First-principles data

According to DFT (LDA), the (001) face of rutile MoO2 [P4_2/mnm, #136] (5.4 Å film) (remark: doubtful) has a mean distance to the nearest neighbour of 1.873 Å and a shortest distance between two atoms of 1.861 Å.